Calculated properties

one Cl atom on free-standing graphene with a single C vacancy whose 3 rim atoms are replaced by N, where it lands / r2SCAN+rVV10 / absolute height relative to the sheet midplane: 2.16 Å / Bader net charge Q_Cl: -0.28 e / site-projected magnetic moment of Cl inside its PAW sphere: 0.00 μB / shortest distance between the guest Cl and the C atoms of the sheet: 1.92 Å / maximal single-atom displacement in the host sheet: 0.55 Å / net spin magnetic moment μ_s: 0.00 μB